DFT results

We ran r²SCAN-D4/SMD//B3LYP-D4 with no outer waters and a literature proton hydration energy on the formation of neutral [LaF₂(OH)(H₂O)₅] and H⁺ from the [LaF₂(H₂O)₆]⁺ cation in water (remark: the same calculation in ωB97M-V/SMD missed its lab check; the method's mean absolute error on like measurements is 4.0 log units) and found that its pKa at 25 °C is 15.9.

We ran LC-ωPBE-D3(BJ)/SMD//B3LYP-D4 with no outer waters and a literature proton hydration energy on the dissociation of [Ta(C₂H₃O₂)(OH)₅]⁻ into [TaO(C₂H₃O₂)(OH)₄]²⁻ and H⁺ in water (ligand, in any protonation state: acetate) (remark: the same calculation in ωB97M-V/SMD missed its lab check; the method's mean absolute error on like measurements is 4.1 log units) and found that its pKa at 25 °C is 11.7.

When the formation of neutral [ScF₂(OH)(H₂O)₃] and H⁺ from the [ScF₂(H₂O)₄]⁺ cation in water is calculated with PBE0-D3(BJ)/SMD//B3LYP-D4 with no outer waters and a literature proton hydration energy (remark: the same calculation in ωB97M-V/SMD missed its lab check; the method's mean absolute error on like measurements is 4.1 log units), the pKa at 25 °C is 6.9.

We ran LC-ωPBE-D3(BJ)/SMD//B3LYP-D4 with no outer waters and a literature proton hydration energy on the aqueous equilibrium [Fe(C3H2O4)(H2O)4] ⇌ [Fe(C3H2O4)(OH)(H2O)2]⁻ + H2O + H⁺ (ligand, in any protonation state: malonate) (remark: the same calculation in ωB97M-V/SMD missed its lab check; the method's mean absolute error on like measurements is 4.1 log units) and found that its pKa at 25 °C is 10.1.